First-principles data

Within MACE-MPA-0 (machine-learned potential), GeSi3 (space group C2/m) (at 2 GPa) is found to have a volume of 21 Å³/atom.